Computed values

When LaRhP (P63/mmc) is calculated with PBE, the net spin moment is 0.00 μB per atom.

We ran r2SCAN on Hg2Au5MgPr2 (R-3m) (remark: 4f moments left out) and found that its net spin moment is 0.00 μB per atom.

We ran r2SCAN+rVV10 on HfS2 (P4_2/mnm) and found that its net spin moment is 0.00 μB per atom.

We ran r2SCAN on SnZrO4 (Cmmm) and found that its net spin moment is 0.00 μB per atom.

We ran r2SCAN+rVV10 on SbSBr (Pnma) and found that its net spin moment is 0.00 μB per atom.

When Al2O3 (Cmc2_1) is calculated with r2SCAN, the net spin moment is 0.00 μB per atom.

We ran r2SCAN on SnPtBaO4 (Pnma) and found that its net spin moment is 0.00 μB per atom.

When KCO5N (Pm) is calculated with r2SCAN, the net spin moment is 0.00 μB per atom.